Computed values

CoIr5Ga4 (P4/mmm) | r²SCAN | plasma frequency 3.97 eV | Fermi-surface rms average of vF 5.40 ×10⁵ m/s | ρ0λ product 20.8 ×10⁻¹⁶ Ω m² | min. plasma freq. 3.35 eV | ωp,max 4.25 eV | best-axis ρλ 17.6 ×10⁻¹⁶ Ω m²
tetragonal VCoRhZn (P4mm, no. 99) | r²SCAN | plasma frequency 2.64 eV | Fermi-surface rms average of vF 2.44 ×10⁵ m/s | ρ0λ product 18.8 ×10⁻¹⁶ Ω m² | min. plasma freq. 2.55 eV | ωp,max 2.81 eV | best-axis ρλ 16.8 ×10⁻¹⁶ Ω m²
Ni3ZnSi2 (P1) | r²SCAN | plasma frequency 3.38 eV | Fermi-surface rms average of vF 3.87 ×10⁵ m/s | ρ0λ product 18.2 ×10⁻¹⁶ Ω m² | min. plasma freq. 3.15 eV | ωp,max 3.54 eV | best-axis ρλ 16.2 ×10⁻¹⁶ Ω m²
orthorhombic ZrNi4 (Imma, no. 74) | r²SCAN | plasma frequency 2.60 eV | Fermi-surface rms average of vF 2.67 ×10⁵ m/s | ρ0λ product 22.3 ×10⁻¹⁶ Ω m² | min. plasma freq. 1.89 eV | ωp,max 3.05 eV | best-axis ρλ 17.1 ×10⁻¹⁶ Ω m²
orthorhombic Y3CuAl4 (Pmmn, no. 59) | r²SCAN | plasma frequency 2.53 eV | Fermi-surface rms average of vF 3.05 ×10⁵ m/s | ρ0λ product 25.7 ×10⁻¹⁶ Ω m² | min. plasma freq. 2.26 eV | ωp,max 2.78 eV | best-axis ρλ 21.7 ×10⁻¹⁶ Ω m²
orthorhombic FrCuAm2S4 (Cmcm, no. 63) | r2SCAN+rVV10 | plasma frequency 1.33 eV | Fermi-surface rms average of vF 1.65 ×10⁵ m/s | ρ0λ product 49.8 ×10⁻¹⁶ Ω m² | min. plasma freq. 0.88 eV | ωp,max 1.60 eV | best-axis ρλ 36.4 ×10⁻¹⁶ Ω m²
tetragonal Pt2PdAl (P4/mbm, no. 127) | r²SCAN | plasma frequency 4.18 eV | Fermi-surface rms average of vF 3.58 ×10⁵ m/s | ρ0λ product 13.3 ×10⁻¹⁶ Ω m² | min. plasma freq. 4.00 eV | ωp,max 4.51 eV | best-axis ρλ 12.8 ×10⁻¹⁶ Ω m²
monoclinic Co2Ni7Pt2 (C2/m, no. 12) | r²SCAN | plasma frequency 5.09 eV | Fermi-surface rms average of vF 3.29 ×10⁵ m/s | ρ0λ product 8.74 ×10⁻¹⁶ Ω m² | min. plasma freq. 4.80 eV | ωp,max 5.44 eV | best-axis ρλ 7.80 ×10⁻¹⁶ Ω m²
rhombohedral ScHf2Rh4Zn (R-3m, no. 166) | r²SCAN | plasma frequency 4.20 eV | Fermi-surface rms average of vF 4.14 ×10⁵ m/s | ρ0λ product 12.8 ×10⁻¹⁶ Ω m² | min. plasma freq. 4.18 eV | ωp,max 4.21 eV | best-axis ρλ 12.8 ×10⁻¹⁶ Ω m²
W5NiIr6 (Immm) | r²SCAN | plasma frequency 3.91 eV | Fermi-surface rms average of vF 4.04 ×10⁵ m/s | ρ0λ product 14.6 ×10⁻¹⁶ Ω m² | min. plasma freq. 2.96 eV | ωp,max 4.86 eV | best-axis ρλ 9.15 ×10⁻¹⁶ Ω m²
ErZn3 (Pnma) | r²SCAN | plasma frequency 3.87 eV | Fermi-surface rms average of vF 5.05 ×10⁵ m/s | ρ0λ product 17.5 ×10⁻¹⁶ Ω m² | min. plasma freq. 3.26 eV | ωp,max 4.44 eV | best-axis ρλ 13.3 ×10⁻¹⁶ Ω m²
rhombohedral TlNi2IrO6 (R3, no. 146) | r2SCAN+U | plasma frequency 0.61 eV | Fermi-surface rms average of vF 1.08 ×10⁵ m/s | ρ0λ product 153 ×10⁻¹⁶ Ω m² | min. plasma freq. 0.59 eV | ωp,max 0.61 eV | best-axis ρλ 152 ×10⁻¹⁶ Ω m²
Co2RhIr (I-4m2) | r²SCAN | plasma frequency 5.02 eV | Fermi-surface rms average of vF 3.29 ×10⁵ m/s | ρ0λ product 7.53 ×10⁻¹⁶ Ω m² | min. plasma freq. 4.92 eV | ωp,max 5.07 eV | best-axis ρλ 7.52 ×10⁻¹⁶ Ω m²
orthorhombic TbPtAl (Pnma, no. 62) | r²SCAN | plasma frequency 3.50 eV | Fermi-surface rms average of vF 4.43 ×10⁵ m/s | ρ0λ product 20.0 ×10⁻¹⁶ Ω m² | min. plasma freq. 2.79 eV | ωp,max 3.84 eV | best-axis ρλ 17.3 ×10⁻¹⁶ Ω m²
La2Ir2Si (C2/c) | r²SCAN | plasma frequency 2.54 eV | Fermi-surface rms average of vF 3.00 ×10⁵ m/s | ρ0λ product 24.2 ×10⁻¹⁶ Ω m² | min. plasma freq. 2.20 eV | ωp,max 2.96 eV | best-axis ρλ 18.4 ×10⁻¹⁶ Ω m²
Rb2NaMgF6 (Fm-3m) | r²SCAN | plasma frequency 1.02 eV | Fermi-surface rms average of vF 0.75 ×10⁵ m/s | ρ0λ product 37.4 ×10⁻¹⁶ Ω m² | transport spin polarization Pt -100 %
cubic CoPd7 (Fm-3m, no. 225) | r²SCAN | plasma frequency 6.30 eV | Fermi-surface rms average of vF 4.78 ×10⁵ m/s | ρ0λ product 7.45 ×10⁻¹⁶ Ω m² | transport spin polarization Pt 5 %
ScMn10Si2 (Cmcm) | r²SCAN | plasma frequency 1.36 eV | Fermi-surface rms average of vF 1.15 ×10⁵ m/s | ρ0λ product 32.9 ×10⁻¹⁶ Ω m² | min. plasma freq. 1.03 eV | ωp,max 1.51 eV | best-axis ρλ 27.5 ×10⁻¹⁶ Ω m²
tetragonal Pd4BiAs2 (P4_2/mnm, no. 136) | r²SCAN | plasma frequency 3.18 eV | Fermi-surface rms average of vF 4.57 ×10⁵ m/s | ρ0λ product 23.5 ×10⁻¹⁶ Ω m² | min. plasma freq. 3.07 eV | ωp,max 3.37 eV | best-axis ρλ 20.9 ×10⁻¹⁶ Ω m²
MnFeIrGe (Pmn21) | r²SCAN | plasma frequency 2.57 eV | Fermi-surface rms average of vF 2.51 ×10⁵ m/s | ρ0λ product 20.7 ×10⁻¹⁶ Ω m² | min. plasma freq. 2.37 eV | ωp,max 2.89 eV | best-axis ρλ 16.7 ×10⁻¹⁶ Ω m²
hexagonal Gd2In (P6_3/mmc, no. 194) | r²SCAN | plasma frequency 2.80 eV | Fermi-surface rms average of vF 3.21 ×10⁵ m/s | ρ0λ product 21.3 ×10⁻¹⁶ Ω m² | min. plasma freq. 2.53 eV | ωp,max 3.28 eV | best-axis ρλ 16.4 ×10⁻¹⁶ Ω m²
hexagonal Hf6CoAl2 (P-62m, no. 189) | r²SCAN | plasma frequency 3.60 eV | Fermi-surface rms average of vF 3.06 ×10⁵ m/s | ρ0λ product 13.3 ×10⁻¹⁶ Ω m² | min. plasma freq. 1.98 eV | ωp,max 5.57 eV | best-axis ρλ 6.42 ×10⁻¹⁶ Ω m²
orthorhombic Ba2Pd2Ge (Fdd2, no. 43) | r²SCAN | plasma frequency 0.64 eV | Fermi-surface rms average of vF 2.62 ×10⁵ m/s | ρ0λ product 371 ×10⁻¹⁶ Ω m² | min. plasma freq. 0.46 eV | ωp,max 0.85 eV | best-axis ρλ 258 ×10⁻¹⁶ Ω m²
Sr2InPbP (P21/m) | r2SCAN+rVV10 | plasma frequency 0.51 eV | Fermi-surface rms average of vF 3.09 ×10⁵ m/s | ρ0λ product 713 ×10⁻¹⁶ Ω m² | min. plasma freq. 0.26 eV | ωp,max 0.79 eV | best-axis ρλ 363 ×10⁻¹⁶ Ω m²